Simulation summary

Al(NMe2)3 adsorbed on bare monoclinic HfO2(-111) (coverage 0.76 per nm², intact) was studied in r²SCAN+rVV10, where its shortest bond from adsorbate N to surface Hf equals 2.32 Å, its shortest bond from adsorbate Al to surface O equals 1.77 Å, its maximum change in Al–N bond length upon adsorption equals 0.175 Å and its maximum change in C–N bond length upon adsorption equals 0.036 Å.